| formula | space group | system | theory | bulk modulus B$_0$ [GPa] |
|---|---|---|---|---|
| CsNa$_2$PO$_4$ | I$\bar{4}$2m, no. 121 | on the lattice of CsNa2VO4 | PET-MAD-S 1.6 (machine-learned potential) | 35 |
| TiMoCu4Ag2 | P-4m2 | - | SevenNet-0 (machine-learned potential) | 122 |
| Ca3MgC4N8 | R-3m | - | PET-MAD-S 1.6 (machine-learned potential) | 71 |
| Co2CuAl4 | C2/m | - | PET-OMat-S (machine-learned potential) | 108 |